amorphous In-Ga-Zn-O (In:Ga:Zn = 5:1:6), In atom (neighbours O at 2.06, 2.07, 2.13, 2.24 and 2.26 Å; nearest metal Zn at 3.00 Å; 4.82 Å from the defect) at an O vacancy (charge +1; the missing O was bonded to 2 In and 2 Zn; nearest metals In at 2.0 Å, Zn at 2.0 Å, In at 2.5 Å, Zn at 2.7 Å and Zn at 3.1 Å) | HSE06 on r2SCAN geometries (remark: a learned potential made the glass; it may ionize in a larger cell; this form is never the stable one in HSE06) | net s spin on the atom (in its PAW sphere) 0.006 electrons | net p spin on the atom (in its PAW sphere) 0.002 electrons | net d spin on the atom (in its PAW sphere) 0.000 electrons